mBEEF gives MgSc2Pd3 [P4/mmm, No. 123] (+2.4% uniaxial deformation along [110]) an average volume per atom of 17.3 Å3/atom.

PBEsol+SOC predicts that KAg3TiSe4 [P-43m] has an average volume per atom of 27.7 Å3/atom.